Computed values

Q: What does r²SCAN+rVV10 on rescaled rev-vdW-DF2 geometries give for TiSi2(131) (C54 structure) with mixed Si/Ti termination and subsurface interstitial B (Miller indices for a < b < c, boron at 1.4 atoms/nm², lowest-energy site 0–2.15 Å deep) (remark: the same calculation in rev-vdW-DF2 missed its lab check on pure metals)?
A: The ΔE_abs for BH3(g) → B(abs) + 3/2 H2(g) (negative if exothermic) is -1.15 eV and the energy difference ΔE with respect to B at the surface adsorption site is -0.35 eV.